Computed values

We ran HSE06 on substitutional lead on the tin site in RaB₂SnO₆ in R-3 (1/7 substitution) and found that its substitution energy is 3.0 eV.
When the (100) surface of Au₂AgIn in I-4m2 (slab thickness = 10.2 Å) is calculated with LDA (VWN) (remark: doubtful), the density of states within about 0.2 eV of the Fermi level is 0.304 states/eV per atom.
When La₆Hf₂Sc in Immm is calculated with PBEsol, the density of states within about 0.4 eV of the Fermi level is 1.439 states/eV per atom and the energy of mixing from La2Sc and La2Hf in the Immm structure is -0.500 meV/atom.
We ran HSE06 on MgZr₂N₃ in Pnma and found that its density of states within about 0.4 eV of the Fermi level is 0.145 states/eV per atom.
We ran r2SCAN on the (010) surface of ordered Mg₀.₅Hg₀.₅S in Pna2₁ (slab thickness = 12.2 Å) and found that its electron affinity is 4.1 eV.
We ran HSE06 on the (001) surface of Ti₂VGe₆ in C222 (slab thickness = 6.7 Å) and found that its work function is 4.1 eV.
When Cd substituting for Cu in Ca2CuN2 in I4/mmm (1 in 9) is calculated with r2SCAN, the density of states within about 0.4 eV of the Fermi level is 0.565 states/eV per atom.
When a neutral He interstitial in Sc5Al3 in P4/mmm (32-atom cell, Sc-rich) is calculated with r2SCAN+rVV10 (remark: doubtful: it includes the strain energy of another functional's geometry), the formation energy is 1.8 eV.
We ran HSE06 on a neutral vacancy on the palladium sublattice (next to 2 Ag, 8 Pd and 2 Pt) in PtPd₆Ag in P4/mmm (32-atom cell, chemical potentials of the pure elements) (remark: doubtful: it includes the strain energy of another functional's geometry) and found that its formation energy is 1.1 eV.
We ran HSE06 on Rb₂VSe₅ in C2 (remark: not the ground state) and found that its largest spin moment on one atom is 1.123 μB.
When a neutral vacancy on the platinum sublattice (next to 12 Pt) in ScPt₇ in Fm-3m (supercell size: 32 atoms, chemical potential limit: Sc-rich) is calculated with r2SCAN, the formation energy is 1.0 eV.
When a neutral vacancy on the hafnium sublattice in Hf₂AlN in R-3m (supercell of 28 atoms) is calculated with r2SCAN, the density of states within about 0.4 eV of the Fermi level is 0.309 states/eV per atom.
When the (100) surface of Zn₂InAl₂ in I4/mmm (slab thickness = 7.9 Å) is calculated with BEEF-vdW, the work function is 4.5 eV.
When MgY₄Ag₅ in P4/mmm is calculated with r2SCAN, the lattice constant a is 3.594 Å and the lattice constant c is 17.66 Å.
We ran PBEsol on the (101) surface of AgCuGa₄ in P4/mmm (slab thickness = 3.4 Å) and found that its surface energy is 0.8 J/m2.
We ran r2SCAN on a neutral Cu-on-In antisite in TiCu9In2 in C2/m (36-atom cell, from the pure elements) and found that its formation energy is 0.6 eV.
We ran vdW-DF-cx on the (100) surface of ordered MgSn₀.₅Si₀.₅P₂ in I-4 (slab thickness = 14.5 Å) (remark: doubtful: it includes the strain energy of another functional's geometry) and found that its surface energy is 1.1 J/m2.
We ran PBEsol on substitutional gallium on the zinc site (site 1 of 3) in ordered Mg₁.₅Zn₁.₅La in R3m (1/12 substitution) and found that its density of states within about 0.4 eV of the Fermi level is 0.450 states/eV per atom.
We ran PBEsol on the (110) surface of Y₃Ag₂In in P4/mmm (slab thickness = 10.2 Å) and found that its density of states within about 0.2 eV of the Fermi level is 0.955 states/eV per atom.
We ran HISS+SOC on the (11-20) surface of Cs₄ZnAs₂ in R-3m (slab thickness = 15.4 Å) and found that its calculated smallest direct gap is 1.057 eV.
When CaLa₂Ir in R-3m is calculated with PET-OMAD-S (machine-learned potential) (remark: without LO-TO splitting), the highest zone-center phonon frequency is 135 cm-1.
We ran PBEsol on YLuInSc₃Pd₆ in Imm2 and found that its calculated band gap is 0.0 eV.
We ran r2SCAN on Sc₆ON₄ in C2/m and found that its mean distance from N to its 6 nearest neighbours is 2.231 Å and its mean distance from O to its 6 nearest neighbours is 2.260 Å.
When Pb₃Sn₃S₂Se₄ in P-3m1 is calculated with PET-OMAD-S (machine-learned potential), the shear modulus (Hill average) is 23.23 GPa, the Young's modulus (Hill average) is 60.70 GPa, the elastic constant C11 is 83.45 GPa, the elastic constant C12 is 29.14 GPa, the elastic constant C13 is 45.00 GPa and the elastic constant C33 is 66.07 GPa.